Task: estimate the DFT-PBEsol result for Li replacing Ga in Co3Ga (space group P63/mmc) (1 in 6).
Answer: substitution energy E_sub 1.4 eV

Task: estimate the DFT-PBE result for Se substituting for C in TiMo3C2N2 (space group P-3m1) (1 in 8) (remark: doubtful: it includes the strain energy of another functional's geometry).
Answer: substitution energy E_sub 2.5 eV

Task: estimate the DFT-PBEsol result for Br replacing Se in a sheet of WSSe (1 in 12) (remark: doubtful).
Answer: substitution energy E_sub 1.6 eV

Q: What does DFT-PBEsol give for Sb replacing Sn (site 2 of 2) in SnGe2 (space group P3m1) (1 in 8)?
A: The substitution energy E_sub is 0.5 eV.

Q: What does r2SCAN+rVV10 give for C replacing N (next to 3 Ge) in Hf3Ge3N8 (space group R3) (1 in 16) (remark: doubtful: it includes the strain energy of another functional's geometry)?
A: The substitution energy E_sub is 2.0 eV.

Q: What does PBE+rVV10L give for Li substituting for Rh in IrRhAl4 (space group I4/mmm) (1 in 4) (remark: doubtful: it includes the strain energy of another functional's geometry)?
A: The substitution energy E_sub is 2.3 eV.

Task: estimate the PET-OMat-S (machine-learned potential) result for Se replacing S in corderoite (Hg3S2Cl2) (1 in 8).
Answer: substitution energy E_sub -0.1 eV

Task: estimate the DFT-PBE result for Si substituting for Ge in Zn2SnGeO6 (space group R3) (1 in 4).
Answer: substitution energy E_sub -2.5 eV

Q: What does MACE-MPA-0 (machine-learned potential) give for Bi replacing Cd (next to 1 S and 3 Se) in ordered CdS0.5Se0.5 (space group R3m) (under -3% of biaxial strain in the (0001) plane ({111} on the underlying cubic axes), 1 in 14)?
A: The substitution energy E_sub is 1.3 eV.

Task: estimate the DFT-PBE result for Pb replacing Bi (site 1 of 3) in a sheet of Bi3SbTe6 (1 in 6).
Answer: substitution energy E_sub 0.4 eV

Q: What does SevenNet-0 (machine-learned potential) give for Cu replacing Mg in Mg2Mn3AlSe8 (space group R-3m) (1 in 4)?
A: The substitution energy E_sub is 2.0 eV.

Q: What does DFT-r2SCAN give for Sn replacing Cd (site 2 of 2) in MgCd2Zn3O6 (space group Cm) (1 in 6)?
A: The substitution energy E_sub is 0.2 eV.

Q: What does rVV10 give for Br substituting for Se (site 1 of 2) in Mo2SSe2Te (space group P3m1) (1 in 8) (remark: doubtful: it includes the strain energy of another functional's geometry)?
A: The substitution energy E_sub is 0.5 eV.

Task: estimate the PET-MAD-S 1.6 (machine-learned potential) result for Ga replacing Sc in YSc2InN4 (space group I4/mmm) (1 in 8).
Answer: substitution energy E_sub 4.5 eV

Task: estimate the vdW-DF-cx result for Se replacing S in NiS (space group P-3m1) (1 in 18) (remark: doubtful: it includes the strain energy of another functional's geometry).
Answer: substitution energy E_sub 0.6 eV

Task: estimate the PET-OMat-S (machine-learned potential) result for Co replacing Ni in Y2PtNiBi2 (space group R3m) (1 in 4).
Answer: substitution energy E_sub 0.7 eV

Task: estimate the optB88-vdW result for P replacing S (next to 3 Mo) in WMoS2Se2 (space group P3m1) (under -1.5% of biaxial strain in the (0001) plane, 1 in 8) (remark: doubtful: it includes the strain energy of another functional's geometry).
Answer: substitution energy E_sub 2.1 eV

Task: estimate the PBE+D3(BJ) result for Ge replacing Sb (site 4 of 6) in Sb2STe2 (space group P1) (1 in 12) (remark: doubtful).
Answer: substitution energy E_sub 0.0 eV

Task: estimate the DFT-PBEsol result for Hg replacing In in Al2ScInN4 (space group R3m) (1 in 4).
Answer: substitution energy E_sub 3.4 eV

Task: estimate the PET-OMAD-S (machine-learned potential) result for Ga replacing Al (site 2 of 2) in NbNiAl2 (space group I-4m2) (1 in 18).
Answer: substitution energy E_sub 0.1 eV

Task: estimate the DFT-PBE result for Cd replacing Tl in TlBi2 (space group P6/mmm) (1 in 12).
Answer: substitution energy E_sub 0.2 eV

Task: estimate the DFT-r2SCAN result for Y substituting for Sr in SrPd2As2 (space group I4/mmm) (1 in 5).
Answer: substitution energy E_sub -0.1 eV

Q: What does DFT-PBEsol give for Pb replacing As in Au3AsS3 (space group R3c) (1 in 4)?
A: The substitution energy E_sub is -0.1 eV.

Task: estimate the DFT-PBE result for Ge replacing As in Mg6As2BiSb (space group Fmm2) (1 in 10).
Answer: substitution energy E_sub 1.3 eV

Task: estimate the DFT-PBEsol result for Ge replacing Al in AlSb (space group P3m1) (1 in 18) (remark: doubtful).
Answer: substitution energy E_sub 1.0 eV

Task: estimate the MACE-MPA-0 (machine-learned potential) result for Si replacing Ga in Cu2GaAlO4 (space group P-3m1) (1 in 4).
Answer: substitution energy E_sub -1.4 eV

Q: What does PET-OMat-S (machine-learned potential) give for As replacing Sn (next to 3 Au and 3 Cu) in Au3CuSn4 (space group P-3m1) (1 in 16)?
A: The substitution energy E_sub is 0.7 eV.

Task: estimate the MACE-MPA-0 (machine-learned potential) result for Pb substituting for Ga in Al2InGa3Sb6 (space group P31m) (1 in 9).
Answer: substitution energy E_sub 0.8 eV

Q: What does DFT-r2SCAN give for Si replacing B (site 2 of 2) in Al2BAs3 (space group P3m1) (1 in 6)?
A: The substitution energy E_sub is -0.7 eV.

Task: estimate the DFT-r2SCAN result for Cl substituting for O (3-fold site) in Zr3TiO8 (space group Fmm2) (1 in 16).
Answer: substitution energy E_sub 4.2 eV

Task: estimate the DFT (LDA) result for B replacing C (site 3 of 3) in 6H-SiC (1 in 24) (remark: doubtful: it includes the strain energy of another functional's geometry).
Answer: substitution energy E_sub 2.1 eV

Q: What does MACE-MPA-0 (machine-learned potential) give for Al replacing Si in ZnSiPAs (space group Cc) (1 in 8)?
A: The substitution energy E_sub is -0.2 eV.